Simulation summary

Crystal & Symmetry & System & Theory & Remark & Result \\
\hline
YAlN2 & P3m1 & - & PET-OMAD-S (machine-learned potential) & - & Hill-averaged shear modulus GH 28.29 GPa; VRH-averaged elastic modulus E 79.28 GPa; C11 191.8 GPa; C12 89.74 GPa; C13 111.7 GPa; C33 194.7 GPa \\
Sn3Se4S2 & - & two-dimensional crystal, +2% uniaxial strain in its plane, at right angles to a shortest lattice vector & PBE & - & E_vac − E_CBM 5.38 eV \\
ordered Sc0.8Al0.2N & C2/m & - & PBE & - & cell parameter a 10.40 angstrom; b 3.139 angstrom; c lattice constant 7.692 angstrom; D_calc 4.191 g/cm^3; average nearest-neighbor distance 2.190 angstrom; β angle of the conventional unit cell 119.1 deg \\
B4Sb3P & P-43m & - & revTPSS & doubtful: it includes the strain energy of another functional's geometry & ΔEf 0.28 eV atom⁻¹ \\